{"compound": "Sc2SbTe (11-20)", "space_group": "R3m, No. 160", "system": "film 8.1 angstroms in thickness", "method": "hybrid DFT (HSE06)", "work function [eV]": 3.69}
{"compound": "TiNiSi2", "system": "(100) film, about 11 Å thick (on the ordered crystal's own axes)", "method": "rev-vdW-DF2", "work function [eV]": 4.65}
{"compound": "Nb2Ru3Al (110)", "space_group": "P4/mmm, No. 123", "system": "film 8.8 angstroms in thickness", "method": "optB86b-vdW", "work function [eV]": 4.60}
{"compound": "SrPt2Ge (10-10)", "space_group": "P63/mmc, No. 194", "system": "film 7.5 angstroms in thickness", "method": "WC", "work function [eV]": 3.21}
{"compound": "Ta3NbC2N2", "space_group": "P-6m2", "system": "(11-20) surface, 6.0 Å film", "method": "N12", "work function [eV]": 3.92}
{"compound": "Y2NiZn", "space_group": "Fm-3m", "system": "(110) surface, 4.8 Å film", "method": "DFT (LDA)", "work function [eV]": 2.56}
{"compound": "BaLa8Ir4 (110)", "space_group": "C2/m, No. 12", "system": "film 12.3 angstroms in thickness", "method": "DFT-PBEsol", "work function [eV]": 2.65}
{"compound": "Ti3Cu2 (110)", "space_group": "I4/mmm, No. 139", "system": "film 4.3 angstroms in thickness", "method": "DFT (r2SCAN)", "work function [eV]": 4.38}
{"compound": "Ca2N", "system": "film, in (11-20) orientation,, thickness ~7 Å, Ba replacing the outermost Ca atoms", "method": "DFT (LDA)", "work function [eV]": 2.08}
{"compound": "TbPd2Sn", "system": "film, in (110) orientation,, thickness ~10 Å, Pb replacing the outermost Sn atoms", "method": "DFT (r2SCAN)", "remark": "doubtful: the cell isn't fully relaxed", "work function [eV]": 3.35}
{"compound": "SrZn2", "system": "(10-11) film, about 14 Å thick, with Ba for the outermost Sr", "method": "DFT (r2SCAN)", "work function [eV]": 2.13}
{"compound": "Sr6Pt2Pd", "system": "film, in (10-10) orientation,, around 13 Å in thickness, indices relative to the ordered structure's axes", "method": "DFT-PBEsol", "work function [eV]": 2.76}
{"compound": "Hf3Ti3Ge2Si (10-10)", "space_group": "P-62m, No. 189", "system": "film 18.1 angstroms in thickness", "method": "optB86b-vdW", "work function [eV]": 3.94}
{"compound": "Ti3MoPt (110)", "space_group": "Cmcm, No. 63", "system": "film 8.5 angstroms in thickness", "method": "r2SCAN+rVV10+SOC", "work function [eV]": 4.06}
{"compound": "ScInAl (11-20)", "space_group": "P-6m2, No. 187", "system": "film 7.0 angstroms in thickness", "method": "r2SCAN+D3(BJ)", "work function [eV]": 4.23}
{"compound": "Hf2ZrC2N (11-20)", "space_group": "P-3m1, No. 164", "system": "film 6.5 angstroms in thickness", "method": "hybrid DFT (HSE06)", "work function [eV]": 3.05}
{"compound": "Co3PtNi2 (001)", "space_group": "I41/amd, No. 141", "system": "film 15.8 angstroms in thickness", "method": "DFT-PBEsol", "work function [eV]": 4.81}
{"compound": "ordered In0.6Ga0.4As0.4Sb0.6 (100)", "space_group": "I-4m2, No. 119", "system": "film 6.6 angstroms in thickness", "method": "r2SCAN+rVV10", "remark": "doubtful", "work function [eV]": 4.62}
{"compound": "VNiSi (010)", "space_group": "Pnma, No. 62", "system": "film 3.5 angstroms in thickness", "method": "DFT-PBEsol", "work function [eV]": 4.64}
{"compound": "Co2Ni2Cu", "system": "(10-10) film, about 8 Å thick (on the ordered crystal's own axes), with Pd for the outermost Ni", "method": "hybrid DFT (HSE06)", "work function [eV]": 4.07}
{"compound": "GaAl2PAs2 (100)", "space_group": "Immm, No. 71", "system": "film 5.4 angstroms in thickness", "method": "DFT (r2SCAN)", "work function [eV]": 4.84}
{"compound": "Rh3Cu", "space_group": "R-3m", "system": "(11-20) surface, 8.0 Å film", "method": "r2SCAN+SOC", "work function [eV]": 4.38}
{"compound": "AgZnTe2", "system": "film, in (110) orientation,, slab thickness of about 9 Å", "method": "hybrid DFT (HSE06)", "work function [eV]": 5.61}
{"compound": "Ti2MoGe6 (001)", "space_group": "C222, No. 21", "system": "film 6.7 angstroms in thickness", "method": "DFT-PBEsol", "work function [eV]": 4.06}
{"compound": "Ba2Sr7", "system": "film, in (10-11) orientation,, roughly 10 Å in thickness, a {811} face of the cubic parent, outermost strontium substituted with calcium", "method": "HISS", "work function [eV]": 2.56}
{"compound": "Fe3Ni7 (110)", "space_group": "C2/m, No. 12", "system": "film 13.4 angstroms in thickness", "method": "DFT (r2SCAN)", "work function [eV]": 4.51}
{"compound": "Ti3InAl2", "space_group": "P4/mmm", "system": "(110) surface, 6.1 Å film", "method": "hybrid DFT (HSE06)", "work function [eV]": 4.24}
{"compound": "CaInN", "system": "(100) film, about 11 Å thick (on the ordered crystal's own axes)", "method": "DFT-PBEsol", "work function [eV]": 3.12}
{"compound": "Zr4Al (110)", "space_group": "I4/m, No. 87", "system": "film 9.9 angstroms in thickness", "method": "DFT (LDA)", "work function [eV]": 2.88}
{"compound": "half-Heusler HfPtPb (110)", "space_group": "F-43m, No. 216", "system": "film 4.5 angstroms in thickness", "method": "DFT-PBEsol", "work function [eV]": 3.97}
{"compound": "Hf2GaN (10-10)", "space_group": "P63/mmc, No. 194", "system": "film 5.5 angstroms in thickness", "method": "r2SCAN+SOC", "work function [eV]": 4.24}
{"compound": "WRh2Cu", "system": "film, in (100) orientation,, t_film ≈ 8 Å, surface ∥ parent {110}_tet, Ag replacing the outermost Cu", "method": "WC", "work function [eV]": 4.94}